Within HSE06, K4Mg3VF12 [Im-3m] is found to have a computed band gap Eg of 4.16 eV. Within r²SCAN, monoclinic Sc8PtZn2 [C2/m, #12] is found to have a shear elastic modulus of 25.8 GPa, an elastic modulus (E) of 69.2 GPa, a Poisson ratio of 0.34, a volumetric mass density of 4.89 g/cm^3, a K of 72.5 GPa and a Ranganathan–Ostoja-Starzewski anisotropy index of 3.0.